First-principles data

Q: What does r2SCAN give for GaIrPdSnSr [P4/nmm]?
A: The quadrupole coupling size (Sr) is 0.347 MHz, the highest NQR line (Sr) is 0.058 MHz, the field gradient Vzz (Ir) is 22.0 ×10²¹ V/m² and the field gradient's asymmetry (Ir) is 0.00.

Q: What does r²SCAN with HSE06 band edges give for the point defect Fe_Ca in K2NiF4-type Ca₂O₄Si [I4/mmm]?
A: The transition level above valence band (+2/+1) is 0.70 eV.

Experiment gives K (Im-3m) a bulk modulus of 3.1 GPa (bcc, 298 K).
Q: What does MS2 give for K [Im-3m]?
A: The bulk modulus is 4 GPa.

Task: estimate the r²SCAN + spin-orbit coupling result for Fe₃NiP₂ [Pmc2₁].
Answer: magnetic anisotropy constant 0.28 MJ/m³ and magnetic anisotropy energy 0.038 meV per magnetic atom

Task: estimate the r2SCAN result for CdNi₄Pu [F4̄3m].
Answer: mean Bader charge (Pu) 1.26 e, mean Bader charge (Ni) -0.35 e and mean Bader charge (Cd) 0.13 e

Task: estimate the r²SCAN + spin-orbit coupling result for C₁₄H₁₂CdN₈S₂ [P1̄] (remark: The holes are so heavy that they may hop rather than move in bands, which the calculation assumes).
Answer: undoped Seebeck coefficient (best conducting, 900 K) -930 μV/K, undoped Seebeck coefficient (second, 900 K) -1049 μV/K and undoped Seebeck coefficient (third, 900 K) 93 μV/K

Task: estimate the r²SCAN + spin-orbit coupling result for CrRbSnTe₃ [P2₁/m].
Answer: orbital moments (spins along [1 0 0.44], Cr) 0.025 μB

Task: estimate the r2SCAN result for Au₂BaSn [R3̄m].
Answer: quadrupole coupling size (Au) 288 MHz and highest NQR line (Au) 144 MHz

Q: What does G0W0 from HSE06 give for BiVO2(SeO3)2 [P21/c] (on the r2SCAN structure)?
A: The calculated least direct gap is 4.38 eV.

Q: What does r²SCAN+rVV10 give for the MgPSe₃/bismuth tellurobromide vdW heterojunction?
A: The interface dipole is -0.021 eV.

Q: What does HSE06 + spin-orbit coupling give for Ca₂S₅Sb₂ [P2₁/c]?
A: The undoped Seebeck coefficient (best conducting, 900 K) is -889 μV/K and the undoped Seebeck coefficient (second, 900 K) is 1015 μV/K.

Task: estimate the r²SCAN + spin-orbit coupling result for AlMnV [I4mm].
Answer: magnetic anisotropy constant -0.21 MJ/m³ and magnetic anisotropy energy -0.027 meV per magnetic atom